Simulation summary

Compound & Space group & Method & Elastic shear modulus [GPa] & Elastic modulus (E) [GPa] \\
\hline
AuCu2Sn & No. 59 & DFT (PBEsol) & 30 & 83 \\
NiO3Sc & No. 63 & r2SCAN+U & 77 & 204 \\
FeLi3N2 & No. 122 & DFT (r2SCAN) & 82 & 195 \\
Ca3F2Nb4O12 & No. 166 & DFT (r2SCAN) & 90 & 221 \\
Ni3Pd13Te2 & C2/m & DFT (PBEsol) & 40 & 111 \\
N2TiZn & No. 115 & DFT (r2SCAN) & 65 & 173 \\
Al5CoFe4 & No. 83 & DFT (r2SCAN) & 97 & 237 \\
CoGaHf2Mn2 & No. 12 & DFT (r2SCAN) & 88 & 216 \\
ordered Ta0.5Nb0.5C & No. 194 & DFT (r2SCAN) & 210 & 519 \\
CmCo3B2 & No. 191 & DFT (r2SCAN) & 129 & 320 \\
Zr2Ta2Mn3 & P6/mmm & DFT (r2SCAN) & 83 & 204 \\
CoZn & No. 11 & DFT (r2SCAN) & 58 & 154 \\